Computed values

Task: estimate the DFT-PBEsol result for polar orthorhombic (Pca21) ZrO2 with Ce on 6.25% of the cation sites ((001) film, 0% biaxial strain, one Zr30Ce2O64 SQS) (remark: not checked against measurements).
Answer: ε_r^S (static, mean) 27.8, static dielectric constant perpendicular to the film plane at constant strain 29.7, mean high-frequency relative permittivity 5.68, static dielectric constant along the long a axis at fixed strain 23.7, ε_22(0), electronic plus ionic, at fixed strain 30.0 and ε_cc(0) at fixed strain, c being the polar axis 29.7

Q: What does DFT-r2SCAN give for Hf0.5Zr0.5O2 (polar orthorhombic, No. 29) doped with Y and Nb on 12.5% and 12.5% of the cation sites respectively (no applied stress, one SQS realization with cell contents Hf12Zr12Y4Nb4O64)?
A: The ε_r^S (static, mean) is 26.6, the static dielectric constant along the long a axis at fixed strain is 22.2, the ε_22(0), electronic plus ionic, at fixed strain is 28.9 and the ε_cc(0) at fixed strain, c being the polar axis is 28.7.

Q: What does DFT-PBEsol give for Hf0.5Zr0.5O2 (polar orthorhombic, No. 29) doped with Sc and P on 3.12% and 3.12% of the cation sites respectively (no applied stress, one SQS realization with cell contents Hf15Zr15ScPO64)?
A: The ε_r^S (static, mean) is 24.5, the static dielectric constant along the long a axis at fixed strain is 21.3, the ε_22(0), electronic plus ionic, at fixed strain is 26.0 and the ε_cc(0) at fixed strain, c being the polar axis is 26.2.

Task: estimate the DFT-PBEsol result for monoclinic ZrO2, space group P21/c, doped with scandium (6.25% of cation sites) and containing 1.56% compensating oxygen vacancies (-3% biaxial strain relative to the polar phase's (001) plane, lowest-energy orientation for this phase, one Zr30Sc2O63 SQS cell) (remark: not checked against measurements).
Answer: ε_r^S (static, mean) 19.0, ε_⊥ at constant strain (long axis ∥ film normal, twofold axis in the film plane) 16.4, mean high-frequency relative permittivity 5.29, lowest principal static κ at fixed strain 16.3, intermediate principal static dielectric constant at constant strain 19.8 and highest principal static k value at fixed strain 20.8

Task: estimate the r²SCAN+rVV10 result for polar orthorhombic (Pca21) ZrO2 with Si on 3.12% of the cation sites (no applied stress, one SQS realization with cell contents Zr31SiO64).
Answer: ε_r^S (static, mean) 26.1, static dielectric constant along the long a axis at fixed strain 21.3, ε_22(0), electronic plus ionic, at fixed strain 28.5 and ε_cc(0) at fixed strain, c being the polar axis 28.6

Task: estimate the DFT-PBEsol result for Ca-substituted perovskite SrTiO3 (4 Ca on Sr sites per 8 formula units) (one quasi-random cell, (001) film at -1% biaxial strain, space group Pm, pseudocubic axes a ≤ b, single domain at 0 K and fixed strain) (remark: the same calculation in r2SCAN+rVV10 missed its lab check; the perovskite cell's tilts and polarity may come from its cation order; for one orientation of the dopants; the cell is polar, so this may be a frozen ferroelectric's response; omits the quantum motion that keeps real SrTiO3 non-polar).
Answer: orientationally averaged static dielectric constant 156, static out-of-plane permittivity 59.1, a-axis static dielectric constant 184, static dielectric constant along b 224 and static relative permittivity along the c axis 59.1

Task: estimate the DFT-PBEsol result for Hf0.5Zr0.5O2 in the tetragonal P42/nmc structure with Sr replacing 3.12% of the cations, charge-balanced by vacancies on 1.56% of the O sites (+3% biaxial strain relative to the polar phase's (111) plane, lowest-energy orientation for this phase, one Zr16Hf15SrO63 SQS cell) (remark: the same calculation in r2SCAN+rVV10 missed its lab check; the tetragonal cell is distorted, and is tetragonal only on average).
Answer: ε_r^S (static, mean) 27.5, strain-clamped static relative permittivity normal to the film, c axis at about 55° to the normal 27.3, lowest principal static κ at fixed strain 19.5, intermediate principal static dielectric constant at constant strain 29.1 and highest principal static k value at fixed strain 34.0

Task: estimate the DFT (LDA) result for polar orthorhombic (Pca21) HfO2 with Gd on 6.25% of the cation sites and compensating vacancies on 1.56% of the O sites ((111) film at +2% biaxial strain, one quasi-random Hf30Gd2O63 cell) (remark: not checked against measurements).
Answer: ε_r^S (static, mean) 24.2, static dielectric constant perpendicular to the film plane at constant strain 23.0, mean high-frequency relative permittivity 5.09, static dielectric constant along the long a axis at fixed strain 20.6, ε_22(0), electronic plus ionic, at fixed strain 25.9 and ε_cc(0) at fixed strain, c being the polar axis 26.3

Q: What does DFT-PBEsol give for monoclinic HfO2 (P21/c) (epitaxial constraint: polar phase (111), biaxial strain -2%, orientation chosen by lowest energy for this phase) (remark: not checked against measurements; the monoclinic phase is strongly distorted)?
A: The ε_r^S (static, mean) is 20.5, the static out-of-plane κ at fixed strain, long axis ≈55° and twofold axis ≈55° from the film normal, normal within its acute angle is 19.9, the mean high-frequency relative permittivity is 4.94, the lowest principal static κ at fixed strain is 15.1, the intermediate principal static dielectric constant at constant strain is 20.1 and the highest principal static k value at fixed strain is 26.3.

Task: estimate the DFT (LDA) result for polar Pca2₁ orthorhombic Hf0.5Zr0.5O2 ((011) film, +3% biaxial strain, one Hf16Zr16O64 SQS) (remark: not checked against measurements).
Answer: ε_r^S (static, mean) 26.2, static dielectric constant perpendicular to the film plane at constant strain 26.5, mean high-frequency relative permittivity 5.32, static dielectric constant along the long a axis at fixed strain 22.6, ε_22(0), electronic plus ionic, at fixed strain 28.0 and ε_cc(0) at fixed strain, c being the polar axis 28.1

Task: estimate the DFT (LDA) result for ZrO2 in the tetragonal P42/nmc structure with Y replacing 12.5% of the cations, charge-balanced by vacancies on 3.12% of the O sites (+2% biaxial strain relative to the polar phase's (001) plane, lowest-energy orientation for this phase, one Zr28Y4O62 SQS cell) (remark: the same calculation in r2SCAN+rVV10 missed its lab check; the tetragonal cell is distorted, and is tetragonal only on average).
Answer: ε_r^S (static, mean) 32.3, clamped out-of-plane static dielectric constant with the c axis lying in the film plane 36.6, lowest principal static κ at fixed strain 23.5, intermediate principal static dielectric constant at constant strain 34.9 and highest principal static k value at fixed strain 38.7

Task: estimate the r²SCAN+rVV10 result for monoclinic HfO2, space group P21/c, doped with scandium (6.25% of cation sites) and containing 1.56% compensating oxygen vacancies (+1% biaxial strain relative to the polar phase's (001) plane, lowest-energy orientation for this phase, one Hf30Sc2O63 SQS cell) (remark: not checked against measurements).
Answer: ε_r^S (static, mean) 17.6, ε_⊥ at constant strain (long axis ∥ film normal, twofold axis in the film plane) 14.9, mean high-frequency relative permittivity 4.57, lowest principal static κ at fixed strain 14.6, intermediate principal static dielectric constant at constant strain 19.0 and highest principal static k value at fixed strain 19.3

Task: estimate the r²SCAN+rVV10 with PBEsol's Born charges and ε∞ result for rutile TiO2 with 2 Sc for Ti and 1 O vacancy in 8 formula units (lowest arrangement found, (101) film clamped to the lattice of RuO2, space group P1, the ideal rutile cell's axes, single domain at 0 K and fixed strain) (remark: this method missed its lab check; undoped rutile TiO2 comes out much too soft).
Answer: orientationally averaged static dielectric constant 36.8, static out-of-plane permittivity 42.5, a-axis static dielectric constant 36.3, static dielectric constant along b 34.0 and static relative permittivity along the c axis 39.9

Q: What does DFT (LDA) give for tetragonal-phase ZrO2 (P42/nmc) with substitutional nitrogen on 3.12% of the anion sublattice and 1.56% of oxygen sites left empty as compensating vacancies (Zr32O61N2 supercell in its lowest-energy orientation, clamped to the 0% biaxially strained (111) plane of the polar phase) (remark: the same calculation in r2SCAN+rVV10 missed its lab check)?
A: The ε_r^S (static, mean) is 38.3, the strain-clamped static relative permittivity normal to the film, c axis at about 55° to the normal is 37.4, the lowest principal static κ at fixed strain is 21.6, the intermediate principal static dielectric constant at constant strain is 46.0 and the highest principal static k value at fixed strain is 47.3.

Q: What does r²SCAN+rVV10 give for the P21/c monoclinic phase of HfO2 with La dopants on 6.25% of cation sites and Nb co-dopants on 6.25% (+2% biaxial strain relative to the polar phase's (001) plane, lowest-energy orientation for this phase, one Hf28La2Nb2O64 SQS cell) (remark: not checked against measurements)?
A: The ε_r^S (static, mean) is 19.9, the static relative permittivity perpendicular to the film, strain fixed, long and twofold axes in-plane is 23.2, the mean high-frequency relative permittivity is 4.67, the lowest principal static κ at fixed strain is 16.0, the intermediate principal static dielectric constant at constant strain is 19.9 and the highest principal static k value at fixed strain is 23.9.

Q: What does DFT (LDA) give for Zr-substituted perovskite SrTiO3 (7 Zr on Ti sites per 8 formula units) (one special quasirandom structure, stress-free geometry, space group P-1, pseudocubic a ≤ b ≤ c, mechanically clamped single domain at 0 K) (remark: the same calculation in r2SCAN+rVV10 missed its lab check; omits the quantum motion that keeps real SrTiO3 non-polar)?
A: The orientationally averaged static dielectric constant is 55.2, the a-axis static dielectric constant is 57.8, the static dielectric constant along b is 57.1 and the static relative permittivity along the c axis is 50.7.

Q: What does DFT (LDA) give for polar orthorhombic (space group No. 29) ZrO2 with Ge on 3.12% of cation sites and uncompensated V_O on 3.12% of the O sublattice (no applied stress, one SQS realization with cell contents Zr31GeO62) (remark: not checked against measurements)?
A: The ε_r^S (static, mean) is 25.2, the mean high-frequency relative permittivity is 5.81, the static dielectric constant along the long a axis at fixed strain is 21.2, the ε_22(0), electronic plus ionic, at fixed strain is 27.4 and the ε_cc(0) at fixed strain, c being the polar axis is 26.9.

Task: estimate the r²SCAN+rVV10 result for monoclinic (P21/c) HfO2 with Pb on 9.38% of the cation sites and compensating vacancies on 4.69% of the O sites (stress-free, one quasi-random Hf29Pb3O61 cell).
Answer: ε_r^S (static, mean) 19.4, lowest principal static κ at fixed strain 16.7, intermediate principal static dielectric constant at constant strain 20.5 and highest principal static k value at fixed strain 20.9

Q: What does r²SCAN+rVV10 give for ZrO2 in the tetragonal P42/nmc structure with Be replacing 9.38% of the cations, charge-balanced by vacancies on 4.69% of the O sites (no applied stress, one SQS realization with cell contents Zr29Be3O61) (remark: this method missed its lab check; the tetragonal cell is distorted, and is tetragonal only on average)?
A: The ε_r^S (static, mean) is 25.7, the lowest principal static κ at fixed strain is 24.4, the intermediate principal static dielectric constant at constant strain is 25.8 and the highest principal static k value at fixed strain is 27.0.

Q: What does DFT-PBEsol give for monoclinic (P21/c) ZrO2 with Ti on 12.5% of the cation sites (clamped to the polar phase's (001) plane at -2% biaxial strain, in its own lowest orientation, one quasi-random Zr28Ti4O64 cell) (remark: not checked against measurements)?
A: The ε_r^S (static, mean) is 21.9, the ε_⊥ at constant strain (long axis ∥ film normal, twofold axis in the film plane) is 17.5, the mean high-frequency relative permittivity is 5.60, the lowest principal static κ at fixed strain is 17.2, the intermediate principal static dielectric constant at constant strain is 23.8 and the highest principal static k value at fixed strain is 24.6.

Task: estimate the DFT-HSE06 result for tetragonal (P42/nmc) HfO2 with La on 6.25% of the cation sites and Ta on 6.25% of the cation sites (stress-free, one quasi-random Hf28La2Ta2O64 cell) (remark: the same calculation in r2SCAN+rVV10 missed its lab check; the tetragonal cell is distorted, and is tetragonal only on average).
Answer: ε_r^S (static, mean) 32.4, lowest principal static κ at fixed strain 20.6, intermediate principal static dielectric constant at constant strain 36.5 and highest principal static k value at fixed strain 40.2

Q: What does DFT-PBEsol give for tetragonal (P42/nmc) HfO2 with La on 6.25% of the cation sites and compensating vacancies on 1.56% of the O sites (clamped to the polar phase's (111) plane at +1% biaxial strain, in its own lowest orientation, one quasi-random Hf30La2O63 cell) (remark: the same calculation in r2SCAN+rVV10 missed its lab check; the tetragonal cell is distorted, and is tetragonal only on average)?
A: The ε_r^S (static, mean) is 32.8, the strain-clamped static relative permittivity normal to the film, c axis at about 55° to the normal is 28.3, the lowest principal static κ at fixed strain is 25.8, the intermediate principal static dielectric constant at constant strain is 30.6 and the highest principal static k value at fixed strain is 42.1.

Task: estimate the DFT (LDA) result for the anatase phase of TiO2 ((112) film, +2% epitaxial strain, C2/c phase, ideal anatase axes, a ≤ b, monodomain, at constant strain and T = 0 K) (remark: the same calculation in r2SCAN+rVV10 missed its lab check).
Answer: orientationally averaged static dielectric constant 48.1, static out-of-plane permittivity 43.8, a-axis static dielectric constant 57.6, static dielectric constant along b 57.6 and static relative permittivity along the c axis 29.1

Q: What does DFT-r2SCAN give for P21/c-phase HfO2 with 12.5% of cation sites Gd, 6.25% of cation sites Ti and 3.12% of O sites vacant to compensate charge (no applied stress, one SQS realization with cell contents Hf26Gd4Ti2O62)?
A: The ε_r^S (static, mean) is 19.6, the lowest principal static κ at fixed strain is 15.4, the intermediate principal static dielectric constant at constant strain is 19.7 and the highest principal static k value at fixed strain is 23.9.

Q: What does DFT-HSE06 give for tetragonal (P42/nmc) ZrO2 with Ga on 6.25% of the cation sites, Sc on 6.25% of the cation sites and compensating vacancies on 3.12% of the O sites (stress-free, one quasi-random Zr28Ga2Sc2O62 cell) (remark: the same calculation in r2SCAN+rVV10 missed its lab check)?
A: The ε_r^S (static, mean) is 30.3, the lowest principal static κ at fixed strain is 26.0, the intermediate principal static dielectric constant at constant strain is 31.3 and the highest principal static k value at fixed strain is 33.7.

Task: estimate the DFT (LDA) result for the monoclinic P21/c phase of HfO2 with 1.56% uncompensated vacancies on the O sublattice (Hf32O63 supercell in its lowest-energy orientation, clamped to the -2% biaxially strained (111) plane of the polar phase) (remark: not checked against measurements; the monoclinic phase is strongly distorted).
Answer: ε_r^S (static, mean) 19.8, static out-of-plane κ at fixed strain, long axis ≈55° and twofold axis ≈55° from the film normal, normal within its acute angle 19.2, mean high-frequency relative permittivity 5.14, lowest principal static κ at fixed strain 15.0, intermediate principal static dielectric constant at constant strain 19.2 and highest principal static k value at fixed strain 25.2

Task: estimate the r²SCAN+rVV10 result for monoclinic ZrO2, space group P21/c, doped with indium (6.25% of cation sites) and containing 1.56% compensating oxygen vacancies (no applied stress, one SQS realization with cell contents Zr30In2O63).
Answer: ε_r^S (static, mean) 19.3, lowest principal static κ at fixed strain 15.9, intermediate principal static dielectric constant at constant strain 20.3 and highest principal static k value at fixed strain 21.8

Q: What does DFT (LDA) give for a rutile TiO2 supercell (8 formula units) with 4 Ga and 4 Ta substituting for Ti atoms (lowest arrangement found, stress-free, space group P-421m, the ideal rutile cell's axes a ≤ b, single domain at 0 K and fixed strain) (remark: the same calculation in r2SCAN+rVV10 missed its lab check; undoped rutile TiO2 comes out much too soft)?
A: The orientationally averaged static dielectric constant is 30.5, the a-axis static dielectric constant is 34.0, the static dielectric constant along b is 34.0 and the static relative permittivity along the c axis is 23.6.

Q: What does DFT-PBEsol give for Ruddlesden-Popper Sr3Ti2O7 with 2 Ti replaced by Sn per 2 formula units (lowest arrangement found, stress-free, space group P21/m, the ideal Ruddlesden-Popper cell's axes a ≤ b, single domain at 0 K and fixed strain) (remark: the same calculation in r2SCAN+rVV10 missed its lab check)?
A: The orientationally averaged static dielectric constant is 27.7, the a-axis static dielectric constant is 32.2, the static dielectric constant along b is 32.2 and the static relative permittivity along the c axis is 18.8.

Task: estimate the DFT-r2SCAN result for polar orthorhombic (Pca21) HfO2 with Si on 6.25% of the cation sites ((111) film, +1% biaxial strain, one Hf30Si2O64 SQS) (remark: not checked against measurements).
Answer: ε_r^S (static, mean) 26.2, static dielectric constant perpendicular to the film plane at constant strain 24.8, mean high-frequency relative permittivity 4.59, static dielectric constant along the long a axis at fixed strain 19.1, ε_22(0), electronic plus ionic, at fixed strain 29.0 and ε_cc(0) at fixed strain, c being the polar axis 30.5

Task: estimate the DFT-r2SCAN result for P21/c-phase ZrO2 with 6.25% of cation sites La, 6.25% of cation sites Y and 3.12% of O sites vacant to compensate charge (no applied stress, one SQS realization with cell contents Zr28La2Y2O62).
Answer: ε_r^S (static, mean) 20.9, lowest principal static κ at fixed strain 17.9, intermediate principal static dielectric constant at constant strain 21.5 and highest principal static k value at fixed strain 23.3

Q: What does DFT-PBEsol give for Ruddlesden-Popper Sr2HfO4 ((001) film at 0% biaxial strain, space group P42/ncm, the ideal Ruddlesden-Popper cell's axes a ≤ b, single domain at 0 K and fixed strain) (remark: not checked against measurements)?
A: The orientationally averaged static dielectric constant is 20.6, the static out-of-plane permittivity is 14.7, the a-axis static dielectric constant is 23.6, the static dielectric constant along b is 23.6 and the static relative permittivity along the c axis is 14.7.